Simulation summary

Formula	Method	Remark	Density [g/cm³]
Ta₂O₅-TiO₂ glass (38.9 mol% Ta₂O₅, balance TiO₂)	r2SCAN+rVV10	a learned potential made the glass	6.27